Computed values

Formula; Symmetry; System; Method; Remark; Result
CH4 adsorbate on NbSi2(10-12), Si-terminated; -; -; r2SCAN+rVV10//rev-vdW-DF2; the same calculation in rev-vdW-DF2 missed its lab check on binding energies; "Gibbs free energy change on adsorption (harmonic) at 200 °C and 10 Pa 0.67 eV; Gibbs free energy change on adsorption (harmonic) at 300 °C and 10 Pa 0.82 eV; Gibbs free energy change on adsorption (harmonic) at 400 °C and 10 Pa 0.97 eV"
isolated Mn adatom on the bare AlN(10-10) surface; -; -; transition-state theory on PBEsol with r2SCAN+rVV10's prefactor; "the same calculation in r2SCAN+rVV10 missed its lab check on barriers; the prefactor is assumed, and may be tenfold off"; "k_hop,2 per path, second-easiest direction (T = 25 °C) 2.3e-12 s⁻¹; k_hop,2 per path, second-easiest direction (T = 100 °C) 1.6e-07 s⁻¹; k_hop,2 per path, second-easiest direction (T = 250 °C) 0.051 s⁻¹; k_hop,2 per path, second-easiest direction (T = 400 °C) 57 s⁻¹"
reaction MoCl5* + B* → MoCl4* + BCl* on the Mo(321) surface; -; -; harmonic transition-state theory on rev-vdW-DF2; "this method missed its lab check on barriers; the barrier may be far too high, as the path may not begin at the reactant's lowest pose; further bonds break past the saddle"; "log10 k_fwd (s⁻¹ per site, unit coverages) at 200 °C -0.3; log10 k_fwd (s⁻¹ per site, unit coverages) at 300 °C 2.0; log10 k_fwd (s⁻¹ per site, unit coverages) at 400 °C 3.5; log10(k_rev/s⁻¹) at 300 °C, per site at unit coverages -2.4"
the reaction cyclo[CH(SiCl3)CHCHCHCH]* → (Cp)* + SiCl3* on Si-terminated NiSi2(111); -; -; optB88-vdW//rev-vdW-DF2; the same calculation in rev-vdW-DF2 missed its lab check; "activation energy (Ea) relative to the adsorbed reactant state 1.43 eV; transition-state energy relative to the gas-phase reactant -0.14 eV"
dissociation of GaHCl into GaCl and H in the gas phase; -; -; PBE0-D3(BJ)//ωB97X-D3(BJ); not checked against measurements; BDE(0 K) 0.97 eV
3C-silicon carbide; #216; carbon-site iron, neutral, Fe relaxed off-center, resembling a vacancy-interstitial pair; HSE06 (partly with r2SCAN force constants) + T-matrix; "not checked against measurements; from a small supercell, whose images affect the defect strongly"; resonance frequency for phonon scattering 3.8 THz
the gas-phase reaction Ni(C5Me5)2 → Ni(C5Me5) + C5Me5; -; -; ωB97M(2)//PBE0-D3(BJ); "not checked against measurements; a ground state's spin is unsure"; bond strength as the dissociation enthalpy at T = 298 K 383.9 kJ/mol
a-Si2N2O slab carrying 1.7 NH2, 3.4 OH and 3.4 NH per nm² of surface; -; "etch step (*NH)(*O)SiF2 + HCl(g) → (*O)SiClF2···*NH2 (HCl adding across the Si-N back bond; once the site has reacted with 1 HF), reaction at the Si initially bound to F, F, O and N at 1.58, 1.60, 1.62 and 1.68 Å, respectively, 1.18 nm² slab cell"; RPBE//r2SCAN+rVV10; "not checked against measurements; its edge-sharing tetrahedra may be unusually reactive; one patch of a glass that a learned potential made; one site of one small amorphous model; other bonds change too; the surface is metastable, as it has a lower form"; E(product) − E(separated reactants) 0.24 eV
amorphous In-Ga-Zn-O (In:Ga:Zn = 2:1:1); -; "O atom (bonded to 1 In, 1 Ga and 1 Zn; to 2 In, 1 Ga and 1 Zn without the defect; 3.12 Å from the defect) at interstitial H (charge -1; as a hydroxyl; nearest metals Ga at 2.4 Å, Ga at 2.7 Å, In at 2.7 Å, Ga at 2.8 Å and Ga at 3.1 Å)"; r2SCAN meta-GGA; "not checked against measurements; a learned potential made the glass; the structure isn't a minimum in HSE06; it may ionize in a larger cell; metals trap two of the electrons, and in HSE06 such forms are almost never as stable as charge +1; without the cell's charged background, about 0.2 eV higher per unit of positive charge; with the core hole its sign may differ"; "O 1s binding energy shift in the initial-state approximation, relative to the O mean in the pristine film -0.28 eV; defect-induced initial-state shift in the O 1s binding energy of the same atom -0.89 eV"
O at the coincidence interface of Rh(111) with bcc Ta(110); -; one solute atom per 0.75 nm², matched at 6:5 surface cells, rotated by 19.5°, Ta strained by -0.4% and -2.4%; r2SCAN meta-GGA; "this method missed its lab check; an idealized interface, with no sites tried inside the Ta; the host has moments that may be an artifact; the conductor would break within itself first"; "Rice-Wang change in work of separation per solute atom, solute on the Ta fracture surface (negative if embrittling) -1.57 eV; areal change in interface separation energy caused by the solute, solute left on the Ta surface -0.34 J m⁻²"
interfacial Ni in the Rh(111)/Si3N4(0001) coincidence interface (beta polymorph of Si3N4); -; areal solute density 1/1.56 nm⁻², commensurate 25:3 surface cells, θ = 30°, ε(Si3N4) = 2%, 2%; r2SCAN meta-GGA; "not checked against measurements; an idealized interface, with no sites tried inside the Si3N4"; ΔE_seg for the most stable segregation site, bulk Rh substitutional reference (negative = attractive) -0.33 eV
gaseous Zn(acac)2(AsH3); -; acac: acetylacetonato; PBE0-D3(BJ); -; "shortest Zn–O bond distance between the central atom and a ligand 1.935 Å; longest zinc-oxygen distance from centre to ligand 1.938 Å; d_Zn-As (central atom-ligand bond) 3.904 Å; IAO partial charge of the central Zn atom 1.53 e; q(Zn) of the central atom from Bader analysis 1.39 e"
otherwise hydrogen-covered Si0.5Ge0.5(001)-(2×1) surface, epitaxially strained to the Si lattice parameter (−2.0%); -; reaction Ge2H6(g) → GeH3* + GeH3* (dissociative adsorption) at the two atoms of one dimer (bare Ge and bare Ge), surface supercell of 2.36 nm²; RPBE//r2SCAN+rVV10; "not checked against measurements; one random arrangement of the alloy"; "adsorption energy prior to reaction, negative for binding 0.29 eV; energy of the product at the best site found, relative to the separated reactants -1.18 eV"
cathodic half-reaction converting [Fe(C6H4O2)(H2O)4]⁺ to neutral [Fe(C6H4O2)(H2O)4] in aqueous media; -; ligand, in any protonation state: catecholate; PBE0-D3(BJ)/SMD//B3LYP-D4 with no outer waters and a literature proton hydration energy; "the same calculation in ωB97M-V/SMD missed its lab check; the method's mean absolute error on like measurements is 0.38 V; a ligand is largely a radical, so the oxidation state is only formal"; standard reduction potential vs. SHE -0.01 V
a-In-Ga-O (cation ratio In:Ga = 1:2); -; O atom (bonded to 2 In and 1 Ga at 1.80 to 2.15 Å), non-defective cell, melt-quench realization 1; r2SCAN with semicore states; "such values missed their lab check; a learned potential made the glass"; NQCC C_Q for ¹⁷O 4.61 MHz
amorphous Y2O3 on amorphous SiO2; -; "Y atom (bonded to 6 O at 2.17 to 2.40 Å; 5.4 Å into the amorphous Y2O3 from the interface) in a stack"; PBEsol ΔSCF on HSE06 geometries; "atoms' shifts narrowly missed their lab check; one small model of the interface"; "EB − ⟨EB⟩ for Y 3d (average taken inside the amorphous Y2O3) -0.34 eV; initial-state contribution to the Y 3d core-level shift relative to the mean line inside the amorphous Y2O3 -0.35 eV; final-state part of the Y 3d CLS (vs. a-Y2O3 interior mean) 0.01 eV"